Simulation summary

When an O atom (bonded to 2 In, 1 Ga and 1 Zn; 3.44 Å from the defect) at interstitial H (charge +1; as a hydroxyl; nearest metals Zn at 2.4 Å, Ga at 2.5 Å, In at 2.8 Å, In at 2.9 Å and Zn at 2.9 Å) in InGaZnO4 with an amorphous structure is calculated with LAK on r2SCAN geometries (remark: such values missed their lab check; a learned potential made the glass; includes a lasting rearrangement of the glass), the ¹⁷O quadrupole coupling constant (C_Q) is 1.58 MHz. We ran HSE06 on r2SCAN geometries on an O atom (bonded to 1 In and 2 Ga; 3.26 Å from the defect) at interstitial H (charge +1; as a hydroxyl; nearest metals Ga at 2.4 Å, In at 2.6 Å, Ga at 2.9 Å, In at 3.0 Å and In at 3.2 Å) in amorphous In-Ga oxide (In:Ga = 1:1) (remark: such values missed their lab check; a learned potential made the glass) and found that its ¹⁷O quadrupole coupling constant (C_Q) is 4.17 MHz.